{"formula": "MoO6W", "sg": "P4/mmm, No. 123", "xc": "r²SCAN", "calculated minimum direct energy gap [eV]": 0.579}
{"formula": "Cd2HgMg2Se5", "sg": "P3m1, No. 156", "xc": "PET-MAD-S 1.6 (machine-learned potential)", "bulk elastic modulus [GPa]": 48}
{"formula": "Co3O4", "sg": "Fd-3m", "case": "-4.5% biaxial strain in the (001) plane", "xc": "PBE", "largest local magnetic moment (spin contribution) [μB]": 2.249, "average in-plane stress (tensile positive) [GPa]": -14.21, "experimental value": "unstrained Co3O4 (Fd-3m): ordered moment 3.25 μB (for Co, 4.2 K, Co2+ site)"}
{"formula": "Bi3GeS7Sb", "sg": "P3m1, No. 156", "xc": "HSEsol", "calculated minimum direct energy gap [eV]": 0.941}
{"formula": "Ge2Si2TaTi3", "sg": "Pmmm, No. 47", "xc": "r²SCAN", "calculated band-gap energy [eV]": 0.0}
{"formula": "C2HfSi", "sg": "R3m, No. 160", "xc": "PBE", "average electron effective mass [mₑ]": 0.63}
{"formula": "Sr2HfZrO6", "sg": "I4/m", "xc": "TPSS", "V/N [Å^3/atom]": 14}
{"formula": "Cr2HfZrN4", "sg": "P2/m", "case": "on the lattice of Cr2HfTiN4", "xc": "revPBE", "average DOS within approximately ±0.2 eV of the Fermi level [states/eV per atom]": 0.215, "spin polarization ratio near the Fermi energy [%]": -74.90, "largest local magnetic moment (spin contribution) [μB]": 2.204}
{"formula": "Co3Fe5Mn2", "sg": "P4/mmm, No. 123", "xc": "PET-OMat-S (machine-learned potential)", "formation energy per atom [eV atom⁻¹]": 0.0}
{"formula": "SSe2Zn3", "sg": "I-4m2, No. 119", "xc": "PBE0@PBE", "calculated minimum direct energy gap [eV]": 3.339}
{"formula": "TiPd2Hg", "sg": "Fm-3m", "xc": "PBEsol", "average DOS within approximately ±0.2 eV of the Fermi level [states/eV per atom]": 0.855, "mean Fermi speed [10⁵ m/s]": 3.536}
{"formula": "Co2HfMoSi2", "sg": "Pmn21, No. 31", "xc": "PBE", "calculated band-gap energy [eV]": 0.0}